| Compound | Space group | Case | Functional | Remark | γ_surf [J m⁻²] |
|---|---|---|---|---|---|
| GaIn3PAs3 (11-20) surface | P3m1, no. 156 | 6.3 Å thick film | HISS | doubtful: it includes the strain energy of another functional's geometry | 0.62 |
| Co2ZrMg (110) surface | Fm-3m, no. 225 | 6.5 Å thick film | HSEsol+SOC | doubtful: it includes the strain energy of another functional's geometry | 2.44 |
| NiBa2F6 (10-10) surface | P-3m1, no. 164 | 9.9 Å thick film | LDA+U | doubtful: it includes the strain energy of another functional's geometry | 0.93 |
| ThSrCl6 (10-10) surface | R-3, no. 148 | 7.8 Å thick film | PET-OMat-S+D3(BJ) (machine-learned potential) | - | 0.19 |
| GaTi2Ge3 (010) surface | Amm2, no. 38 | 10.9 Å thick film | PET-OMAD-S (machine-learned potential) | - | 1.74 |
| Rh2Sr (10-10) surface | P6_3/mmc, no. 194 | 4.7 Å thick film | DFT (LDA) | doubtful: it includes the strain energy of another functional's geometry | 1.56 |
| PdTa3 (100) surface | Cmmm, no. 65 | 8.6 Å thick film | DFT-HSE06 | doubtful: it includes the strain energy of another functional's geometry | 2.71 |
| TaAs2 (110) surface | I4/mmm, no. 139 | 9.6 Å thick film | DFT-r2SCAN | - | 0.62 |
| GaCu2Ti (110) surface | Fm-3m, no. 225 | 4.2 Å thick film | HSE03 | doubtful: it includes the strain energy of another functional's geometry | 1.56 |
| SnIn2Rh2 (100) surface | P4/mbm, no. 127 | 3.5 Å thick film | vdW-DF-cx | doubtful: it includes the strain energy of another functional's geometry | 1.49 |
| CrRh3 | Pm-3m | (311) surface, 4.5 Å film | PBEsol+SOC | - | 2.78 |
| Rh6Mg2C (111) surface | Fm-3m, no. 225 | 9.0 Å thick film | DFT-r2SCAN | - | 1.95 |
| Sn6S2SeTe3 (010) surface | C2/m, no. 12 | 19.3 Å thick film | SevenNet-0 (machine-learned potential) | - | 0.19 |
| WNbTaSi6 (100) surface | Fmm2, no. 42 | 6.9 Å thick film | DFT-PBEsol | - | 2.37 |
| Pb2SeTe (001) surface | P4/nmm, no. 129 | 12.6 Å thick film | DFT-HSE06 | - | 0.13 |
| RhCr (100) surface | Cmmm, no. 65 | 11.4 Å thick film | r2SCAN+rVV10 | - | 3.36 |
| Sn3YLa4 (101) surface | I4/mcm, no. 140 | 11.1 Å thick film | DFT-PBEsol | - | 0.97 |
| Sc2Ge2Se5 (010) surface | Cm, no. 8 | 10.9 Å thick film | DFT-PBEsol | - | 0.29 |
| Ti3Cu2 | I4/mmm | (110) surface, 8.7 Å film | EAM (force field) | - | 1.47 |
| MgZn2-type Ag2K (10-10) surface | - | 14.9 Å thick film | DFT-r2SCAN | - | 0.33 |
| FeCoPt4Ni4 | P4mm | (110) surface, 5.6 Å film | DFT-PBEsol | - | 2.49 |
| MnCo4Pd | P2/m | (110) surface, 4.4 Å film | DFT-r2SCAN | - | 2.00 |
| Pd2Mg4Ca (001) surface | P4_2/mnm, no. 136 | 6.6 Å thick film | DFT-r2SCAN | - | 0.96 |
| AgRbI2 (100) surface | I-4m2, no. 119 | 6.7 Å thick film | DFT-HSE06 | doubtful: the cell's symmetry or starting geometry may have kept it from a lower structure | 0.22 |